According to ωB97M-V/SMD//B3LYP-D4, the aqueous cleavage of the Ge-Si bond of GeH(SiH3)(OH)-SiH3 (a cluster model of SiGe) by HF2⁻ (3 further explicit waters, etchant at 1 mol/L, an alternative to the lowest path found, direct path with no adduct) (remark: this method missed its lab check; ωB97M-V's barriers for Ge and SiGe are far above those from measured etch rates) has a free energy of activation ΔG_act (25 °C, max. rise from reactants or any prior minimum) of 144.5 kJ/mol.

According to LC-ωPBE-D3(BJ)/SMD//B3LYP-D4, the aqueous cleavage of the Si-O bond of Si(OH)2-O in the ring Si(OH)2O(Si(OH)2O)3 (a cluster model of SiO2) by water (3 further explicit waters, in pure water, an alternative to the lowest path found, associative path) (remark: this method missed its lab check) has a free energy of activation ΔG_act (25 °C, max. rise from reactants or any prior minimum) of 83.6 kJ/mol.

According to PBE0-D3(BJ)/SMD//B3LYP-D4, aqueous Ge–Ge hydrolysis of the germanium model cluster Ge(GeH3)2F–GeH3 (3 further explicit waters, in pure water, direct path with no adduct) (remark: this method missed its lab check; a lower path may exist; ωB97M-V's barriers for Ge and SiGe are far above those from measured etch rates) has a free energy of activation ΔG_act (25 °C, max. rise from reactants or any prior minimum) of 149.4 kJ/mol and a log10 of the per-bond transition state theory rate in s⁻¹ at 25 °C in pure H2O of -13.4.

According to ωB97M-V/C-PCM//B3LYP-D4, HF2⁻-mediated Si–N bond breaking in the Si(NH2)(OH)2-N(SiH3)2 cluster model of silicon nitride in water (3 further explicit waters, etchant at 1 mol/L, an alternative to the lowest path found, associative path) (remark: this method missed its lab check; ωB97M-V's Si-N barriers are far below those from measured etch rates) has a free energy of activation ΔG_act (25 °C, max. rise from reactants or any prior minimum) of 64.0 kJ/mol.

According to ωB97M-V/SMD//B3LYP-D4, the rupture of the Si–N linkage of Si(OH)3–NHSi(OH)3 (a molecular model of silicon nitride) on reaction with the F⁻ ion in water (3 further explicit waters, etchant at 1 mol/L, associative path) (remark: this method missed its lab check; ωB97M-V's Si-N barriers are far below those from measured etch rates) has a free energy of activation ΔG_act (25 °C, max. rise from reactants or any prior minimum) of 52.1 kJ/mol, a common logarithm of the transition-state theory (TST) rate per bond per second in 1 molar etchant at 25 °C of 3.7 and a log10 of the dilute-limit bimolecular TST rate constant per bond in M⁻¹ s⁻¹ at 25 °C of 3.7.

According to PBE0-D3(BJ)/SMD//B3LYP-D4, aqueous Ge-O scission with HBr as the etching species (Ge(OH)3-OSiH3 cluster for SiGe oxide) (3 further explicit waters, etchant at 1 mol/L, its parts already together, associative path) (remark: this method missed its lab check) has a free energy of activation ΔG_act (25 °C, max. rise from reactants or any prior minimum) of 47.7 kJ/mol and a log10 of the per-bond transition state theory rate in s⁻¹ at 25 °C with 1 M preformed etchant complex of 4.4.

According to r²SCAN-D4/SMD//B3LYP-D4, Si–O bond cleavage in SiF3-OSi(OH)F2 (a cluster model of SiO2) by HF together with H3O⁺ in aqueous solution (3 further explicit waters, etchant at 1 mol/L, its parts already together, an alternative to the lowest path found, associative path) (remark: this method missed its lab check) has a free energy of activation ΔG_act (25 °C, max. rise from reactants or any prior minimum) of 37.1 kJ/mol.

At the PBE0-D3(BJ)/SMD//B3LYP-D4 level, the aqueous cleavage of the Ge-Ge bond of GeH2(GeH3)-GeH3 (a cluster model of germanium) by water (3 further explicit waters, in pure water, an alternative to the lowest path found, direct path with no adduct) (remark: this method missed its lab check; the vibrations don't confirm a saddle; ωB97M-V's barriers for Ge and SiGe are far above those from measured etch rates) shows a free energy of activation ΔG_act (25 °C, max. rise from reactants or any prior minimum) of 170.5 kJ/mol.

At the ωB97M-V/SMD//B3LYP-D4 level, the aqueous hydrolysis of the Si-N bond of Si(NH2)2F-NHSiH3 (Si3N4 cluster model) assisted by ethylenediamine (EDA) (3 further explicit waters, etchant at 1 mol/L, associative path) (remark: this method missed its lab check; probably overstates the barrier, as another protonated group would leave first; ωB97M-V's Si-N barriers are far below those from measured etch rates) shows an overall free-energy barrier ΔG‡ (25 °C, largest climb from the reactants or any earlier minimum, even an off-pathway one) of 56.3 kJ/mol and a common logarithm of the transition-state theory (TST) rate per bond per second in 1 molar etchant at 25 °C of 2.9.

According to r²SCAN-D4/SMD//B3LYP-D4, the aqueous cleavage of the Si-O bond of Si(OH)2-O in the ring Si(OH)2O(SiH2O) (a cluster model of strained SiO2) by water (3 further explicit waters, in pure water, an alternative to the lowest path found, associative path) (remark: this method missed its lab check) has a free energy of activation ΔG_act (25 °C, max. rise from reactants or any prior minimum) of 21.0 kJ/mol.

At the DLPNO-CCSD(T)/CBS//B3LYP-D4 plus ωB97M-V/SMD solvation level, the aqueous cleavage of the Si-H bond of Si(BH3⁻)(SiH3)(OH)-H (a cluster model of silicon with boron) by F⁻ (3 further explicit waters, etchant at 1 mol/L, an alternative to the lowest path found, associative path) (remark: this method missed its lab check; continuum solvation is poor at so high a charge) shows a free energy of activation ΔG_act (25 °C, max. rise from reactants or any prior minimum) of 117.2 kJ/mol.

According to PBE0-D3(BJ)/SMD//B3LYP-D4, the aqueous oxidation of the Si-Si bond of SiH2(OH)-Si(OH)3 (a cluster model of silicon) by HO2⁻ (3 further explicit waters, etchant at 1 mol/L, multistep oxidation) (remark: this method missed its lab check) has a free energy of activation ΔG_act (25 °C, max. rise from reactants or any prior minimum) of 36.0 kJ/mol and a common logarithm of the transition-state theory (TST) rate per bond per second in 1 molar etchant at 25 °C of 6.5.